Computed values

amorphous InGaZnO4 (cooled at 3 K/ps), Ga atom (bonded to 4 O; 3.04 Å from the defect) at interstitial H (charge +1; as a hydroxyl; nearest metals In at 2.3 Å, Zn at 2.4 Å, Zn at 2.4 Å, Ga at 2.7 Å and In at 2.8 Å) by r2SCAN meta-GGA (remark: not checked against measurements; a learned potential made the glass; includes a lasting rearrangement of the glass; without the cell's charged background, about 0.2 eV higher per unit of positive charge; with the core hole its sign may differ) -> ΔEB(Ga 1s, initial state) with respect to the pristine-film Ga average 0.08 eV, change in the atom's initial-state Ga 1s binding energy on introducing the defect 0.02 eV